rev-vdW-DF2 gives the (100) facet of HfN, Hf/N-terminated, with adsorbed OH (cell cross-section 1.03 nm^2) (remark: the program warned about an electronic state) an electron work function at a surface coverage of 7.8 nm⁻² of 4.20 eV, an average net Bader charge on each adsorbate at 7.8 nm^-2 of -0.61 e, an electron work function at a surface coverage of 9.7 nm⁻² of 4.36 eV, an average net Bader charge on each adsorbate at 9.7 nm^-2 of -0.60 e, an electron work function at a surface coverage of 11.7 nm⁻² of 4.00 eV and an average net Bader charge on each adsorbate at 11.7 nm^-2 of -0.63 e.

r2SCAN+rVV10 gives pseudomorphic Ir on Fe(100) (3 monolayers) a WF of 5.67 eV, a shortest interfacial bond length to substrate Fe of 2.56 Å, a Bader atomic charge averaged over the first layer of -0.46 e, an unsigned Hirshfeld spin moment per atom in the outermost layer of 0.17 μB and a surface-layer d-band centre with respect to the Fermi level of -1.98 eV.

r2SCAN+rVV10 predicts that initially bare Mo(110), after adsorbing 3.6 Br per nm² (0.84 nm² cell) (remark: this method missed its lab check on level shifts) has a WF of 4.35 eV and a ΔWF vs. unmodified surface of -0.31 eV.

rev-vdW-DF2 gives acac-covered Ru(10-11) (1.59 nm² cell, acac: acetylacetonate) (remark: a forced packing, past saturation) an electron work function at a surface coverage of 4.4 nm⁻² of 3.23 eV and an average net Bader charge on each adsorbate at 4.4 nm^-2 of -0.73 e.

r²SCAN predicts that an unsupported (100) film with a thickness of 0.45 nm, made of RuAl (ruthenium aluminide) (space group Pm-3m) (3 atomic planes thick, aluminum outermost on each side) (remark: this method missed its lab check on elements' work functions; magnetic here, unlike the bulk, perhaps spuriously) has a work function Φ of 3.64 eV.

rev-vdW-DF2 predicts that SiH* on Ir(211) (cell cross-section 1.09 nm^2) (remark: at best metastable in rev-vdW-DF2; a forced packing, past saturation) has an electron work function at a surface coverage of 16.4 nm⁻² of 4.19 eV and an average net Bader charge on each adsorbate at 16.4 nm^-2 of 0.73 e.

rev-vdW-DF2 gives an adlayer of atomic F on N-terminated ε-TaN(10-11) (1.12 nm² cell) (remark: the surface itself rearranges) an electron work function at a surface coverage of 14.3 nm⁻² of 6.59 eV and an average net Bader charge on each adsorbate at 14.3 nm^-2 of -0.66 e.

r2SCAN+rVV10 gives Br-adsorbed Cu(100) (θ = 7.9 Br/nm², initially adsorbate-free surface) (1.01 nm^2 surface supercell) (remark: this method missed its lab check on level shifts) a WF of 5.06 eV and a ΔWF vs. unmodified surface of 0.46 eV.

rev-vdW-DF2 predicts that an adlayer of atomic H on Al/Cu-terminated θ-CuAl2(101) (cell cross-section 1.41 nm^2) (remark: the surface itself rearranges) has an electron work function at a surface coverage of 14.9 nm⁻² of 4.52 eV, an average net Bader charge on each adsorbate at 14.9 nm^-2 of -0.70 e, an electron work function at a surface coverage of 17.1 nm⁻² of 4.42 eV, an average net Bader charge on each adsorbate at 17.1 nm^-2 of -0.69 e, an electron work function at a surface coverage of 23.4 nm⁻² of 4.84 eV and an average net Bader charge on each adsorbate at 23.4 nm^-2 of -0.67 e.

rev-vdW-DF2 gives an adlayer of N(CH3)2 on Al-terminated γ-TiAl(110) (1.37 nm² cell) (remark: the surface itself rearranges; at best metastable in rev-vdW-DF2; may be far too high, as forms that rebuild the surface were set aside) an electron work function at a surface coverage of 7.3 nm⁻² of 3.15 eV.

PBEsol on rescaled r2SCAN geometries gives an unsupported Ø 0.47 nm nanowire with [110] axial orientation, made of NiAl (nickel monoaluminide) (space group Pm-3m) (6 atoms per unit cell, composition Al₃Ni₃) (remark: this method missed its lab check on elements' work functions) a work function Φ of 4.11 eV.

r2SCAN+rVV10 predicts that pseudomorphic Cu on Re(0001) (3 monolayers) has a WF of 4.56 eV, a shortest interfacial bond length to substrate Re of 2.66 Å, a Bader atomic charge averaged over the first layer of -0.02 e, an unsigned Hirshfeld spin moment per atom in the outermost layer of 0.00 μB and a surface-layer d-band centre with respect to the Fermi level of -2.28 eV.